Calculated properties

Crystal & Symmetry & Case & Functional & Result & observed \\
\hline
Mn4Pt4N & P4/mmm & - & GGA-PBE & volumetric mass density 13.77 g/cm^3; energy above the convex hull of competing phases 94 meV per atom; atomization energy per atom 5.11 eV/atom; density of states at the Fermi level 0.40 per eV per atom & - \\
TaBe & Pm$\bar{3}$m & - & GGA-PBE & volumetric mass density 11.77 g/cm^3; energy above the convex hull of competing phases 308 meV per atom; atomization energy per atom 5.82 eV/atom; density of states at the Fermi level 0.76 per eV per atom & - \\
V3MnB2 & Amm2 & no spin & r²SCAN & volumetric mass density 6.39 g/cm^3; atomization energy per atom 5.54 eV/atom; density of states at the Fermi level 0.39 per eV per atom & - \\
CaIr$_2$P$_2$ & P3$_1$21 & - & GGA-PBE & volumetric mass density 8.90 g/cm^3; energy above the convex hull of competing phases -19 meV per atom; atomization energy per atom 5.61 eV/atom & - \\
FeVSiO$_5$ & C2/c & - & PBE+U & volumetric mass density 3.86 g/cm^3 & - \\
Eu(OH)3 & Pmn21 & - & r2SCAN+rVV10 & volumetric mass density 4.78 g/cm^3; energy above the convex hull of competing phases 27 meV per atom; atomization energy per atom 4.42 eV/atom & Eu(OH)3 (P63/m): density 5.37 g/cm³ \\
SrIr & Pnma & no spin & r²SCAN & volumetric mass density 8.35 g/cm^3; atomization energy per atom 4.79 eV/atom; density of states at the Fermi level 0.40 per eV per atom & - \\
ordered Cs$_{0.2}$Rb$_{0.8}$F & C2/m & - & r2SCAN+rVV10 & volumetric mass density 4.17 g/cm^3; energy above the convex hull of competing phases 4 meV per atom; atomization energy per atom 3.77 eV/atom & - \\
AgSbSe2 & R-3m & - & r2SCAN+rVV10 & volumetric mass density 6.87 g/cm^3; energy above the convex hull of competing phases 11 meV per atom; atomization energy per atom 3.06 eV/atom & density 6.6 g/cm³ (rhombohedral) \\
K$_6$Lu$_5$VO$_{12}$ & P$\bar{3}$m1 & - & r2SCAN+U & volumetric mass density 6.34 g/cm^3; energy above the convex hull of competing phases 34 meV per atom & - \\
CrSI & P4$_2$/mmc & - & GGA-PBE & volumetric mass density 4.71 g/cm^3; atomization energy per atom 3.37 eV/atom; density of states at the Fermi level 0.04 per eV per atom & - \\
CH$_3$PCl$_3$ & P1 & - & r²SCAN & volumetric mass density 1.58 g/cm^3; energy above the convex hull of competing phases 4 meV per atom; atomization energy per atom 3.27 eV/atom & - \\